DFT results

With DFT (r2SCAN), we obtain for NiRhIr [Imm2] a formation energy per atom of 0.0 eV atom⁻¹.
Calculations on Ba3PbO4 [R3m] with r2SCAN+rVV10 yield a ρ_calc of 6.97 g/cm^3, an energy relative to competing phases of -15 meV per atom and an atomisation energy per atom of 5.14 eV atom⁻¹.
Calculations on SrRh₂BP [I4mm] with DFT (r2SCAN) yield a minimum over directions of the r2SCAN phonon-limited resistivity ρ at 300 K of 22.28 μΩ-cm, a ρ_max/ρ_min over crystal directions in r2SCAN of 1.31, a ρph(77 K) from Ziman's formula with r2SCAN of 3.28 μΩ-cm, a phonon-limited temperature coefficient of resistivity α (300 K) of 0.40 % per K, a Drude relaxation time at 300 K (r2SCAN) of 17.2 fs and a ħω_p (r²SCAN) of 3.28 eV.
With GW (G0W0@r2SCAN), we obtain for LiOCN (lithium cyanate) [R3m] a calculated bandgap energy of 8.4 eV.
Calculations on RaPd₂P [P4/nmm] with isotropic Eliashberg theory in PBEsol yield an isotropic Migdal–Eliashberg critical temperature of 1.1 K.
With r2SCAN+rVV10, we obtain for LaAu [Cmcm] a total magnetic moment per atom of 0.0 Bohr magnetons per atom.
Calculations on NaZnP [P4/nmm] with DFT (r2SCAN) yield a hole large-polaron effective mass of 0.539 m_e, an electron Fröhlich coupling constant α of 0.73, an Eb of the large electron polaron of 26.1 meV, a hole Fröhlich coupling constant α of 1.03, a large hole polaron binding energy of 36.9 meV and a ⟨ħω_LO⟩ of 36 meV.
With hybrid DFT (HSE06), we obtain for ScOI (scandium oxyiodide) [Pmmn] a calculated bandgap energy of 3.1 eV.
With optB86b-vdW, we obtain for NaNbBr₈ [P-1] (no spin) a ρ_calc of 3.78 g/cm^3.
With DFT (r2SCAN), we obtain for B27 YCu a ρ_calc of 5.89 g/cm^3, an energy relative to competing phases of -39 meV per atom, an atomisation energy per atom of 4.25 eV atom⁻¹ and a DOS(EF) of 0.62 per eV per atom.
With rev-vdW-DF2, we obtain for NaH₂Se(SeH) [P2₁] a ρ_calc of 2.69 g/cm^3 and an energy relative to competing phases of 61 meV per atom.
With Boltzmann equation in r2SCAN, we obtain for GaAl2N3 [P3m1] (temperature: 300) an isotropic average of the lattice thermal conductivity tensor at 300 K (Boltzmann transport, r2SCAN meta-GGA) of 125.71 W/(m K).
Calculations on BaPO₃ [P321] with DFT (r2SCAN) yield a formation energy per atom of -2.9 eV atom⁻¹.
Calculations on CsAu₃Cd₄ [P4/mmm] with r2SCAN+rVV10 yield a total magnetic moment per atom of 0.0 Bohr magnetons per atom.
Calculations on zinc-blende cadmium telluride with DFT (r2SCAN) yield an effective electron mass mn* in the direction of lowest mass of 0.101 m_e, a largest principal value of the conduction-band effective mass tensor of 0.101 m_e, a conduction-band density of states effective mass of 0.095 m_e, an energy separation to the next conduction band at the CBM of 3.91 eV, a minimum eigenvalue of the hole effective-mass tensor of 0.596 m_e and a mh* along the heaviest direction of 0.596 m_e. As measured, CdTe (F-43m) has an electron mass of 0.1 m_e (298 K) and a hole mass of 0.63 m_e.
With r2SCAN+D4, we obtain for La₂GeCl₂ [R-3m] a total magnetic moment per atom of 0.0 Bohr magnetons per atom.